According to RPBE, the +0.8% strained Pt<sub>3</sub>Sn/Re/Pd(111) surface at 150 °C has a d-band center of -2.78 eV, an energy change of the most favourable swap with the second atomic layer of 0.42 eV and an energy change upon adsorption of CO of -0.832 eV.
At the DFT code (PBE) level, Pd<sub>3</sub>Au/Ru(0001) (ε = +1.5%, T = 120 °C) shows a d-band center of -2.25 eV, an energy change of the most favourable swap with the second atomic layer of 1.46 eV, an energy change upon adsorption of CO of -1.39 eV, a C–O stretching wavenumber of CO adsorbed at a top site of 2061 1/cm and a θ(CO) of 0.49 ML.
At the VASP (RPBE) level, the −2% strained Pt<sub>3</sub>Ge/Os/Ir(111) surface at 150 °C shows a d-band center of -2.79 eV, an energy change of the most favourable swap with the second atomic layer of 0.99 eV, an energy change upon adsorption of CO of -0.820 eV and a metal–CO stretching wavenumber at the top site of 464 1/cm.
According to our DFT code (PBE), Rh<sub>3</sub>Cu/Ir(111) (ε = +1.5%, T = 110 °C) has a d-band center of -1.79 eV, an energy change of the most favourable swap with the second atomic layer of 0.00 eV, a C–O stretching wavenumber of CO adsorbed at a top site of 2020 1/cm, a T<sub>desorption</sub> of 592 K and a θ(CO) of 0.75 ML.
According to our DFT code (PBE), Pt/Rh/Ir(111) at +2% strain, 150 °C has a d-band center of -2.44 eV, an energy change of the most favourable swap with the second atomic layer of 0.42 eV, a metal–CO stretching wavenumber at the top site of 482 1/cm, a T<sub>desorption</sub> of 400 K and a θ(CO) of 0.51 ML.
According to VASP (RPBE), Rh<sub>3</sub>Cu/Ru(0001) (ε = −1.7%, T = 250 °C) has a d-band center of -1.77 eV, an energy change of the most favourable swap with the second atomic layer of 0.47 eV, an energy change upon adsorption of CO of -1.51 eV and a C–O stretching wavenumber of CO adsorbed at a top site of 2030 1/cm.
At the RPBE level, Pt<sub>3</sub>Pd/Ir(111) (ε = +0.8%, T = 90 °C) shows a d-band center of -2.53 eV and an energy change of the most favourable swap with the second atomic layer of 0.67 eV.
According to VASP (RPBE), Pt/Ir(111) at −2% strain, 285 °C has a d-band center of -2.53 eV, an energy change of the most favourable swap with the second atomic layer of 0.40 eV, an energy change upon adsorption of CO of -1.08 eV and a metal–CO stretching wavenumber at the top site of 513 1/cm.
At the VASP (RPBE) level, the Pt overlayer on Pd/Ir(111) (−1.5% applied strain) shows a d-band center of -2.17 eV, an energy change of the most favourable swap with the second atomic layer of 0.06 eV, a ΔE(OH) − ΔE<sub>scaling</sub>(OH) of 0.26 eV and an overpotential for the oxygen reduction reaction of 0.386 V.
According to RPBE, the (111) surface of rhodium strained by −2% and held at 220 °C has a d-band center of -1.91 eV, an energy change of the most favourable swap with the second atomic layer of 0.00 eV and an energy change upon adsorption of CO of -1.58 eV.
At the VASP (RPBE) level, the Pt overlayer on Rh/Pd(111) (+1.5% applied strain) shows a d-band center of -2.12 eV, an energy change of the most favourable swap with the second atomic layer of 0.17 eV, a ΔE(OH) − ΔE<sub>scaling</sub>(OH) of 0.17 eV and an overpotential for the oxygen reduction reaction of 0.672 V.
According to our DFT code (PBE), the Pt overlayer on Co/Ir(111) (+1% applied strain) has a d-band center of -2.52 eV, an energy change of the most favourable swap with the second atomic layer of 0.86 eV, a ΔE(OH) − ΔE<sub>scaling</sub>(OH) of 0.34 eV, an overpotential for the oxygen reduction reaction of 0.417 V and a HER overpotential of 0.05 V.
According to VASP (RPBE), the Ir/Rh/Ir(111) sandwich structure at a lattice strain of −0.3% and a temperature of 180 °C has a d-band center of -2.01 eV, an energy change of the most favourable swap with the second atomic layer of 0.00 eV, an energy change upon adsorption of CO of -1.65 eV, a metal–CO stretching wavenumber at the top site of 524 1/cm and a C–O stretching wavenumber of CO adsorbed at a top site of 2057 1/cm.
At the VASP (RPBE) level, Pt/Re/Ru(0001) at −2% strain, 170 °C shows a d-band center of -2.84 eV, an energy change of the most favourable swap with the second atomic layer of 0.86 eV, an energy change upon adsorption of CO of -0.936 eV, a metal–CO stretching wavenumber at the top site of 473 1/cm and a C–O stretching wavenumber of CO adsorbed at a top site of 2068 1/cm.
At the DFT code (PBE) level, Pt/Re(0001) at +0.5% strain, 400 °C shows a d-band center of -2.81 eV, an energy change of the most favourable swap with the second atomic layer of 0.15 eV, an energy change upon adsorption of CO of -1.33 eV, a metal–CO stretching wavenumber at the top site of 451 1/cm and a C–O stretching wavenumber of CO adsorbed at a top site of 2056 1/cm.
At the RPBE level, the Ir(111)-supported Pd layer under an external strain of −2% shows a d-band center of -2.34 eV, an energy change of the most favourable swap with the second atomic layer of 0.73 eV and a ΔE(OH) − ΔE<sub>scaling</sub>(OH) of 0.07 eV.